Simulation summary

crystal  functional  remark  adsorption energy from the free atom, once it has entered or rearranged the surface [eV]
single Ru adatom on the Cu(100) surface whose outermost layer is one-quarter Pb  r2SCAN+rVV10  this method missed its lab check on metal adatoms; the added element's arrangement is assumed; one such structure, met by chance  -5.503